First-principles data

1. rhenium diffusion in bulk face-centered cubic iridium: RPBE (remark: the same calculation in r2SCAN missed its lab check; not relaxed in its magnetic state) migration barrier of the pair of substitutional Re and a vacancy on Ir sites 3.25 eV